Simulation summary

Q: What does rev-vdW-DF2 give for CF$_{2}$ adsorbed on Pt(111)-(2×2)-O with 0.25 ML O in fcc hollows (molecular adsorption, coverage 0.94 nm⁻²) (remark: at best metastable, as a reacted form is lower in r2SCAN+rVV10; a bond of the surface opens)?
A: The shortest bond from adsorbate C to surface O is 1.31 Å.